trigonal ordered Hf2BiAs0.5P0.5 (P-3m1), neutral P_i defect, 32-atom cell, from the pure elements | MACE-MPA-0 (machine-learned potential) | defect formation energy 1.58 eV
Ga8PAs6Sb (Pm), neutral Ga vacancy (site 3 of 8), 32-atom cell, from the pure elements | PBEsol (remark: doubtful) | defect formation energy 2.87 eV